Calculated properties

1. trigonal CrNb3C2N2 (P3m1, no. 156), no spin: r²SCAN (remark: doubtful: it includes the strain energy of another functional's geometry) energy referenced to the state obtained from a ferromagnetic (FM) initial guess 407.0 meV per Cr atom